Calculated properties

| Formula | Symmetry | Functional | Result | lab value |
|---|---|---|---|---|
| La2Co2O5 | Ima2 | r2SCAN+U | density 6.40 g/cm³; energy above competing phases 25 meV/atom | - |
| GdSbO4 | I41/a | r2SCAN+rVV10 | density 7.38 g/cm³; energy above competing phases 53 meV/atom; cohesive energy 5.67 eV/atom | - |
| NaTiF4 | Cmmm | r2SCAN | density 3.10 g/cm³; energy above competing phases 6 meV/atom; cohesive energy 5.01 eV/atom | - |
| PdCl3 (palladium trichloride) | C2 | r2SCAN+rVV10 | density 3.84 g/cm³; energy above competing phases 50 meV/atom; cohesive energy 2.68 eV/atom | - |
| Sr2RuP | P4/nmm | r2SCAN | density 3.99 g/cm³; energy above competing phases 103 meV/atom; cohesive energy 4.01 eV/atom; states at Fermi level 0.91 per eV per atom | - |
| SBr2 (sulfur dibromide) | Cc | r2SCAN+D4 | density 3.47 g/cm³ | - |
| BaFe2O4 | P21 | r2SCAN+U | density 4.57 g/cm³; energy above competing phases 12 meV/atom | BaFe2O4 (hexagonal, P63/mmc): density = 4.78 g/cm³ (298 K, X-ray) |
| Tl2HgF8 | Cm | PBEsol | density 8.88 g/cm³ | - |